Simulation summary

Compound  Space group  System  Theory  Remark  Result
PbSi₄C  Imm2, orthorhombic  -  r2SCAN  -  lowest zone-center optical phonon frequency (negative if imaginary) 73.95 cm-1
Ni2AuGa  P4/mmm  +2.4% biaxial strain in the (001) plane, other dimensions held  PBEsol  -  lowest zone-center optical phonon frequency (negative if imaginary) 88.76 cm-1
PtCaN  P4₂/mmc, tetragonal  -  r2SCAN  -  lowest zone-center optical phonon frequency (negative if imaginary) 61.05 cm-1
ordered Zn₀.₂Cd₀.₈Se  I-4, tetragonal  -  r2SCAN  -  lowest zone-center optical phonon frequency (negative if imaginary) 50.17 cm-1
TiZn6Rh  Fm-3m  -  PBEsol  -  lowest zone-center optical phonon frequency (negative if imaginary) 92.54 cm-1; electron-phonon coupling strength λ 0.398; average distance an electron travels between collisions at room temperature 4.111 nm
CuAuSrSi₂  I-4m2, tetragonal  uniaxial strain ∥ [001]: +1.6%  HSE06  -  lowest zone-center optical phonon frequency (negative if imaginary) 77.15 cm-1
CuNaC₂  P4/mmm, tetragonal  +1% biaxial strain parallel to (110)  r2SCAN  -  lowest zone-center optical phonon frequency (negative if imaginary) 98.32 cm-1
Co₂YCaGe₂  P-3m1, trigonal  -  r2SCAN  doubtful: it relaxed to a cell whose proportions differ from the given one's by over 8%  lowest zone-center optical phonon frequency (negative if imaginary) 85.91 cm-1
defect chalcopyrite cobalt thiogallate  -  -  MACE-MPA-0 (machine-learned potential)  -  lowest zone-center optical phonon frequency (negative if imaginary) 113.0 cm-1
MgLaAuGe2  I-4m2  -  HSE06  -  lowest zone-center optical phonon frequency (negative if imaginary) 26.65 cm-1
AgScSeTe  R-3m, rhombohedral  -  PBEsol  -  lowest zone-center optical phonon frequency (negative if imaginary) 56.06 cm-1
LaSeF (lanthanum fluoride selenide)  P6₃mc, hexagonal  -  r2SCAN  -  lowest zone-center optical phonon frequency (negative if imaginary) 28.68 cm-1; orientationally averaged electronic relative permittivity ε_r,∞ 4.666; directionally averaged long-wavelength refractive index 2.160; refractive index difference n_e − n_o 0.131
infinite-layer CuSrO₂  -  sheared by +4.5% between the [110] and [001] axes  PBEsol  -  lowest zone-center optical phonon frequency (negative if imaginary) 139.9 cm-1
CsLiTe  Pnma  -  PBEsol  -  lowest zone-center optical phonon frequency (negative if imaginary) 27.98 cm-1; orientationally averaged electronic relative permittivity ε_r,∞ 4.223; directionally averaged long-wavelength refractive index 2.055
PtFe₃N  Pm-3m, cubic  -  PBEsol  -  lowest zone-center optical phonon frequency (negative if imaginary) 143.5 cm-1
NiSe₂ (nickel diselenide)  P-3m1, trigonal  +1.2% biaxial strain parallel to (0001)  rVV10  -  lowest zone-center optical phonon frequency (negative if imaginary) 110.9 cm-1